Calculated properties

| compound | case | functional | remark | result |
|---|---|---|---|---|
| clean (0001) surface of ruthenium | reaction [C2H5O]* + Ru(PhEt)(Et-chd) → [C2H5O]Ru(PhEt)* + Et-chd (Ru(PhEt)(Et-chd) = (1-ethyl-1,4-cyclohexadiene)(ethylbenzene)ruthenium) at a full inhibitor layer of ethanol (bound by EtOH → C2H5O* + ½ H2; 5.7 per nm²), 10 Pa gas pressure, 1.57 nm² cell | transition-state theory on rev-vdW-DF2//r²SCAN+rVV10 | not checked against measurements; from a constrained structure, not a true saddle; the products lie above the transition state; with estimated vibrations | Arrhenius activation energy E_a with the adsorbed state as initial state, T = 250 °C 2.36 eV; decadic logarithm of the rate coefficient in s⁻¹ for reaction out of the adsorbed state at 250 °C -7.8; log10 γ (γ = reaction probability per collision) at 250 °C -31.0 |
| a-SiO2 with a surface OH coverage of 4.1 per nm² | reaction O-H* + HfCl4 → O-HfCl3* + HCl at a full inhibitor layer of bis(dimethylamino)dimethylsilane (bound by SiMe2(NMe2)2 + H* → SiC4H12N* + C2H7N; 2.1 per nm²), 10 Pa gas pressure, 1.45 nm² cell | transition-state theory on r²SCAN+rVV10 | not checked against measurements; from a constrained structure, not a true saddle; one patch of a glass that a learned potential made; the slab has a lower form; the top may be a constrained point on the way into the layer; with estimated vibrations | Arrhenius activation energy E_a with the adsorbed state as initial state, T = 250 °C 0.57 eV; log10(ν / s⁻¹) of the reaction out of the adsorbed state at 250 °C 13.1; decadic logarithm of the rate coefficient in s⁻¹ for reaction out of the adsorbed state at 250 °C 7.6; log10 of the reverse rate constant in s⁻¹ at 250 °C 10.1; log10 γ (γ = reaction probability per collision) at 250 °C -0.2 |
| a-Al2O3 with a surface OH coverage of 7.2 per nm² | reaction O-H* + HfCl4 → O-HfCl3* + HCl at a full inhibitor layer of acetic acid (bound by AcOH + OH* → C2H3O2* + H2O; 5.4 per nm²), less one molecule per cell,, 10 Pa gas pressure, 1.11 nm² cell | transition-state theory on r²SCAN+rVV10 | not checked against measurements; one patch of a glass that a learned potential made; the reference layer relaxed to a lower form; the slab has a lower form; with estimated vibrations | Arrhenius activation energy E_a with the adsorbed state as initial state, T = 250 °C 1.93 eV; log10(ν / s⁻¹) of the reaction out of the adsorbed state at 250 °C 13.1; decadic logarithm of the rate coefficient in s⁻¹ for reaction out of the adsorbed state at 250 °C -5.5; log10 γ (γ = reaction probability per collision) at 250 °C -6.8 |
| non-crystalline Si3N4 with 4.3 surface NH2 and 4.3 surface NH per square nanometer | reaction N-H* + HfCp(OMe)3 → N-Hf(C5H5)(OMe)2* + MeOH (HfCp(OMe)3 = (cyclopentadienyl)trimethoxohafnium) at a full inhibitor layer of acetic acid (bound by AcOH + NH2* → C2H3O2* + NH3; 4.3 per nm²), 10 Pa gas pressure, 1.16 nm² cell | transition-state theory on ωB97M-V//r²SCAN+rVV10 | not checked against measurements; its edge-sharing tetrahedra may be unusually reactive; one patch of a glass that a learned potential made; the slab has a lower form; with estimated vibrations | Arrhenius activation energy E_a with the adsorbed state as initial state, T = 250 °C 1.39 eV; decadic logarithm of the rate coefficient in s⁻¹ for reaction out of the adsorbed state at 250 °C -0.3; log10 of the reverse rate constant in s⁻¹ at 250 °C 9.1; log10 γ (γ = reaction probability per collision) at 250 °C -15.5 |
| clean (110) surface of molybdenum | reaction MoO2Cl2 → MoOCl2* + O* at a full inhibitor layer of methanesulfonic acid (bound by MeSO3H → CH3SO3* + ½ H2; 5.9 per nm²), 10 Pa gas pressure, 1.54 nm² cell | transition-state theory on rev-vdW-DF2//r²SCAN+rVV10 | not checked against measurements; an inhibitor lifts off the surface, over an unknown barrier; from a constrained structure, not a true saddle; includes a rearrangement of the surface; the inhibitors move aside, over an unknown barrier; the top may be a constrained point on the way into the layer; with estimated vibrations | Arrhenius activation energy E_a with the adsorbed state as initial state, T = 400 °C 1.48 eV; decadic logarithm of the rate coefficient in s⁻¹ for reaction out of the adsorbed state at 400 °C 2.5; log10 of the reverse rate constant in s⁻¹ at 400 °C 4.3; base-10 logarithm of the per-site forward rate in s⁻¹ at 400 °C, assuming no reverse reaction -6.6 |
| amorphous MoO3 surface bearing 4.1 OH groups per square nanometer, a model of the native oxide on Mo metal | reaction O-H* + Hf(NMe2)4 → O-Hf(NMe2)3* + HNMe2 (Hf(NMe2)4 = tetrakis(dimethylamido)hafnium) at a full inhibitor layer of ethanol (bound by EtOH + OH* → C2H5O* + H2O; 3.4 per nm²), less one molecule per cell,, 10 Pa gas pressure, 1.46 nm² cell | transition-state theory on rev-vdW-DF2//r²SCAN+rVV10 | not checked against measurements; a structure isn't fully relaxed; from a constrained structure, not a true saddle; its electronic state is in doubt; may be too low, as electrons probably enter the slab's coarsely sampled conduction band; one patch of a glass that a learned potential made; the true top may be higher; with estimated vibrations | Arrhenius activation energy E_a with the adsorbed state as initial state, T = 250 °C 0.20 eV; decadic logarithm of the rate coefficient in s⁻¹ for reaction out of the adsorbed state at 250 °C 11.2 |
| clean (111) surface of copper | reaction HfCl4 → HfCl3* + Cl* at a full inhibitor layer of iodoethane (bound by EtI → C2H5* + I*; 2.7 per nm²), less one molecule per cell,, 10 Pa gas pressure, 1.48 nm² cell | transition-state theory on rev-vdW-DF2//r²SCAN+rVV10 | not checked against measurements; with estimated vibrations | Arrhenius activation energy E_a with the adsorbed state as initial state, T = 250 °C 0.29 eV; decadic logarithm of the rate coefficient in s⁻¹ for reaction out of the adsorbed state at 250 °C 10.3; log10 of the reverse rate constant in s⁻¹ at 250 °C 11.6; base-10 logarithm of the per-site forward rate in s⁻¹ at 250 °C, assuming no reverse reaction 4.1 |
| clean (110) surface of tungsten | reaction HfCl4 → HfCl3* + Cl* at a full inhibitor layer of benzenethiol (bound by PhSH → C6H5* + S* + ½ H2; 2.0 per nm²), 10 Pa gas pressure, 1.48 nm² cell | transition-state theory on optB88-vdW//r²SCAN+rVV10 | not checked against measurements; with estimated vibrations | Arrhenius activation energy E_a with the adsorbed state as initial state, T = 250 °C 0.29 eV; decadic logarithm of the rate coefficient in s⁻¹ for reaction out of the adsorbed state at 250 °C 10.3; log10 of the reverse rate constant in s⁻¹ at 250 °C 12.3; base-10 logarithm of the per-site forward rate in s⁻¹ at 250 °C, assuming no reverse reaction 4.1 |